Calculated properties

Crystal & Symmetry & Method & Remark & Result \\
\hline
Zr₃TiC₄ & Pm3̄m & MS2 & doubtful: it includes the strain energy of another functional's geometry & alloy formation enthalpy from the Fm3̄m parent compounds ZrC and TiC 71.77 meV atom⁻¹ \\
L12 YPt₃ & Pm3̄m & PBE & - & DOS near EF (about ±0.2 eV) 0.726 states/eV per atom; avg. Fermi velocity vF 3.921 10⁵ m/s \\